First-principles data

Calculations on Mn3VO4F3 (R3) with PBE+U yield a theoretical gap between occupied and unoccupied bands at the sampled k-points (may overestimate the band gap, reported as 0 below 0.1 eV) of 2.17 eV. With r2SCAN meta-GGA, we obtain for K$_2$ScBO$_4$ (F$\bar{4}$3m) a lattice parameter a of 7.846 Å, a theoretical density of 2.722 g/cc and a mean nearest-neighbour (NN) spacing of 1.976 Å. Calculations on the cesium copper oxide CsCuO (I4/mmm) with PBEsol+U yield an effective mass of electrons of 0.43 m0. With r2SCAN+rVV10, we obtain for the strontium magnesium selenide SrMgSe$_2$ (P4/mmm) (remark: doubtful) an effective mass of electrons of 0.16 m0. Calculations on the tin germanide SnGe$_2$ (C2/m) (+3% biaxial strain parallel to (001), zero out-of-plane strain) with DFT (PBEsol) yield an average DOS within approximately ±0.2 eV of the Fermi level of 0.075 states/eV per atom, an E$_{strain}$ of 18.04 meV atom⁻¹ and an average in-plane normal stress (+ tensile, − compressive) of 3.485 GPa. With DFT-LDA, we obtain for intermetallic TaRu (P4/mmm) (-1% (001) biaxial strain) a theoretical electronic band gap of 0.00 eV. Calculations on LaYAl2O6 (R32) (+1% biaxial strain in the (0001) plane, other dimensions held) with DFT (PBEsol) yield a theoretical electronic band gap of 4.50 eV. With AM05, we obtain for intermetallic CaCoNiBi$_2$ (I$\bar{4}$m2) an average DOS within approximately ±0.2 eV of the Fermi level of 0.933 states/eV per atom, a spin polarization near the Fermi level of -38.60 % and a largest atomic spin magnetic moment of 0.772 Bohr magnetons.